Calculated properties

triclinic C12H10Cl2HgN2O4 (space group P-1), P = 2 GPa; HSE12; conduction-band effective mass: 2.80 m0
monoclinic S1 Se7 Sn3 Zr1 (space group Cm); rVV10; cell volume per atom: 26.8 Å^3/atom
cubic intermetallic NbMo (space group Pm-3m); TPSS (remark: doubtful: it includes the strain energy of another functional's geometry); energy per atom referenced to the Imm2 structure: -29.47 meV per atom
tetragonal ordered W0.75Mo0.25O3 (space group I4mm), P = 3 GPa; HSE06; calculated band gap: 1.49 eV
tetragonal Cl5 La2 N1 Na2 (space group I4/mmm); PBE0; calculated band gap: 1.24 eV
hexagonal Bi1 C2 Zn1 Zr4 (space group P-6m2); LDA; electronic DOS in a window of about ±0.2 eV centered on the Fermi energy: 0.585 states/eV per atom
rhombohedral Ag1 Nd1 Se1 Te1 (space group R-3m); PBEsol; crystal density: 7.050 g/cm3; average nearest-neighbor distance: 2.835 Å; cell length a: 4.652 Å; lattice parameter c: 34.59 Å; Nd-site bond length averaged over the 7 nearest neighbours: 3.065 Å
Ca2AgBiSe4 (space group P2/m); LDA; cell volume per atom: 24.1 Å^3/atom
SnC2N2Se2 (space group P-1), at 1 GPa; DSH; calculated band gap: 3.31 eV
rhombohedral ordered Lu2Sn1.5Ge0.5O7 (space group R-3m); LAK (remark: doubtful: it includes the strain energy of another functional's geometry); formation energy from the elements: -2.90 eV/atom
tetragonal B3 In2 N5 (space group I-4m2); HSE06 (remark: doubtful); directionally averaged hole effective mass (harmonic mean): 0.616 m0
orthorhombic potassium tin arsenide (K2SnAs2) (space group Ibam), +1.6% [010] uniaxial strain; HSE06; cell volume per atom: 34.4 Å^3/atom